{"compound": "W₄MoN₅", "space_group": "P6̄m2", "method": "PET-MAD-S 1.6 (machine-learned potential)", "bulk modulus [GPa]": 333}